{"compound": "Fe", "space_group": "P6₃/mmc", "method": "r²SCAN", "wavelength of the reflectance dip [nm]": 530, "dip reflectivity R_dip [%]": 53}